Computed values

Within r2SCAN, Zr₆AgZn₅ intermetallic [Immm] is found to have an imaginary part of the dielectric constant due to interband transitions at 3 eV of 15 and an imaginary part of the dielectric constant due to interband transitions at 5 eV of 6.2. Within r2SCAN, strontium iridium tin antimonide (Sr₂Ir₄SnSb₃) [P4̄m2] is found to have an unscreened plasma frequency of 3.48 eV, a Fermi-surface rms average of vF of 5.19 ×10⁵ m/s, an electrical resistivity times electron MFP of 22.2 ×10⁻¹⁶ Ω m², a minimum unscreened plasma frequency of 1.87 eV, a maximum Drude plasma frequency of 4.05 eV and a product of bulk resistivity and mean free path (ρ0λ) along the optimal axis of 16.2 ×10⁻¹⁶ Ω m². Within r2SCAN+rVV10 shifted to the HSE06 gap, rubidium scandium protactinium sulfide (Rb₂Sc₂PaS₆) [C2/m] is found to have a refractive index in the long-wavelength limit of 2.22, an electronic contribution to the dielectric constant of 4.93, an optical constant n at 589 nm of 2.08, a birefringence Δn at long wavelengths of 0.250, a double refraction for 589 nm light of 0.033 and an absorption threshold for vertical transitions at α = 1 μm⁻¹ of 1.66 eV. Within r2SCAN+U+rVV10, potassium nickel iridium bromide (KNiIrBr₆) [P312] is found to have a Ni quadrupolar coupling magnitude of 2.35 MHz, a highest-frequency Ni NQR line of 1.17 MHz, a Vzz(Br) of 34.7 ×10²¹ V/m², an asymmetry parameter η of the Br EFG tensor of 0.89, a Br quadrupolar coupling magnitude of 259 MHz and a highest-frequency Br NQR line of 146 MHz.